Computed values

[PBE] AlGa2NP2(100) surface in Imm2, no. 44, 7.3 Å film: CBM depth below vacuum = 4.67 eV
[PBE+D3(BJ)] ordered GaTe0.5Se0.5 in P3m1, no. 156, freestanding sheet, 3 layers (remark: doubtful): CBM depth below vacuum = 4.80 eV
[PBEsol] ordered AlP0.25As0.5Sb0.25(11-20) surface in R3m, no. 160, 6.1 Å film: CBM depth below vacuum = 5.14 eV
[HSE06] ordered Ga0.25Al0.75Sb(11-20) surface in R3m, no. 160, 4.4 Å film: CBM depth below vacuum = 3.53 eV
[PBE+D3] OSn, freestanding sheet: CBM depth below vacuum = 2.41 eV
[PBE+D3(BJ)] BiLiMg(110) surface in F-43m, no. 216, 9.2 Å film (remark: doubtful: the cells may differ in a second way, such as a distortion that only some of them made, so their differences needn't come from the stated change): CBM depth below vacuum = 3.27 eV
[LDA] ordered Ga0.6Al0.4P0.4As0.6(100) surface in Imm2, no. 44, 4.0 Å film: CBM depth below vacuum = 3.75 eV
[PBEsol] ordered Cd0.8Hg0.2Te(100) surface in I-4, no. 82, 10.3 Å film: CBM depth below vacuum = 4.17 eV